First-principles data

1. TiRhZn<sub>2</sub> [Fm-3m]: DFT (r2SCAN) total magnetic moment per atom 0.00 μB per atom
2. ZnAlSbTe [Pmc2<sub>1</sub>]: r²SCAN+rVV10 theoretical density 4.95 g/cm^3, formation energy ΔE<sub>cp</sub> relative to the most competing phases 9 meV per atom, cohesive energy 3.06 eV/atom
3. K2ZnP2 [Cmc21]: DFT (r2SCAN) total magnetic moment per atom 0.00 μB per atom
4. spinel magnesium chromite: r²SCAN+U theoretical density 4.39 g/cm^3, formation energy ΔE<sub>cp</sub> relative to the most competing phases -54 meV per atom; vs experiment: density 4.414 g/cm³ (spinel, calculated from cell)
5. KMg<sub>2</sub>Fe<sub>3</sub>S<sub>7</sub> [R3m]: DFT (r2SCAN) magnetisation with non-collinear order allowed 0.00 T, net magnetisation per magnetic atom with non-collinear spins allowed 0.00 μ_B
6. K<sub>6</sub>F<sub>7</sub> [P-1]: hybrid DFT (HSE06) theoretical band gap 3.21 eV
7. FeCoP [P-62m]: DFT (r2SCAN) theoretical density 7.50 g/cm^3, formation energy ΔE<sub>cp</sub> relative to the most competing phases 15 meV per atom, cohesive energy 4.68 eV/atom, density of states at the Fermi level 0.46 per eV per atom
8. MnFeO<sub>2</sub> [C2/m]: r²SCAN+U+rVV10 mean atomic volume 10.5 Å^3/atom
9. AlAcTeO<sub>6</sub> [P312]: hybrid DFT (HSE06) mean atomic volume 13.5 Å^3/atom
10. CaIBr [Imma]: r²SCAN+rVV10 formation energy per atom -2.03 eV/atom
11. Ba<sub>2</sub>NiPoO<sub>6</sub> [Fm-3m]: PBE0 mean atomic volume 14.0 Å^3/atom
12. Sn<sub>2</sub>SbS<sub>2</sub>I<sub>3</sub> [Cmc2<sub>1</sub>]: r²SCAN+rVV10 formation energy per atom -0.42 eV/atom
13. RhAl<sub>2</sub>B [P6<sub>3</sub>/mmc]: DFT (PBE) theoretical density 5.33 g/cm^3, formation energy ΔE<sub>cp</sub> relative to the most competing phases 386 meV per atom, cohesive energy 4.93 eV/atom, density of states at the Fermi level 0.31 per eV per atom
14. Na3AgO2 [Ibam]: r²SCAN+rVV10 theoretical density 4.06 g/cm^3, formation energy ΔE<sub>cp</sub> relative to the most competing phases -36 meV per atom, cohesive energy 3.22 eV/atom
15. Fe3CrO6 [Pna21]: r²SCAN+U (remark: the magnetic order is undecided) largest site-resolved magnetic moment 3.87 μ_B, J<sub>s</sub> 0.00 T, magnetic energy difference ΔE = E<sub>other</sub> − E<sub>FM</sub> (lowest-energy other order) -188 meV per magnetic atom
16. CrMoCCl<sub>2</sub> [P2/m]: r²SCAN+rVV10 largest site-resolved magnetic moment 2.55 μ_B, J<sub>s</sub> 0.00 T, magnetic energy difference ΔE = E<sub>other</sub> − E<sub>FM</sub> (lowest-energy other order) -125 meV per magnetic atom